DFT results

According to DFT-r2SCAN, a (102) slab of BeGa$_{2}$S$_{4}$ (I$\bar{4}$) has an E$_{surf}$ of 0.7 J m⁻².
According to r2SCAN+rVV10, Mg$_{2}$SnMoSe$_{6}$ (P1) (NSP calculation) has a density of 5.29 g/cm³, a cohesive energy (E$_{coh}$) of 3.82 eV/atom and a total density of states (TDOS) at E$_{F}$ of 0.033 per eV per atom.
According to r2SCAN+U, FeF3 (P2221) has a shear elastic modulus of 41 GPa and a modulus of elasticity of 108 GPa.
At the r2SCAN+rVV10 level, PtCu$_{2}$P$_{2}$ (Cmcm) (NSP calculation) shows a formation energy per atom of 0.2 eV/atom.